With HISS, we obtain for substitutional N at the O site in low-density amorphous InGaZnO4 (ρ = 5.24 g/cm³) (on O site, pre-defect bond distances to Zn/In/In = 2.00/2.04/2.05 Å, EC − EF = 0, w.r.t. ½N2 and ½O2) (remark: a learned potential made the glass; not checked against measurements, and a related check on crystals missed; a single hole may be bound too weakly; one site in one model) an E^f (q = 0) of 4.52 eV.
With RPBE//rev-vdW-DF2, we obtain for MoCl2 on I-precovered Mo(110) (6.2 I/nm²) (1.12 nm² surface supercell) (remark: the same calculation in rev-vdW-DF2 missed its lab check on clean surfaces) an E_f [reference phases: Mo(s), HCl(g), H2(g)] of -0.21 eV and an adsorption energy relative to that on the clean surface (positive = destabilized) of 1.98 eV.
Calculations on CH3NC(CH2)O* on Ru(10-11) with rev-vdW-DF2 (remark: this method missed its lab check) yield a formation energy referenced to gas-phase CH4, H2O, NH3 and H2 of 1.86 eV.
With RPBE//rev-vdW-DF2, we obtain for star-C4 adsorbed on Rh(211) (star-C4: three bare carbon atoms around a fourth) (remark: the same calculation in rev-vdW-DF2 missed its lab check) a formation energy relative to CH4(g) and H2(g) of 7.97 eV.
Calculations on CCHCHCH(C)O* on Ir(211) with r2SCAN+rVV10//rev-vdW-DF2 (remark: the same calculation in rev-vdW-DF2 missed its lab check) yield a formation energy E_f with respect to gaseous CH4, H2O and H2 of 5.25 eV.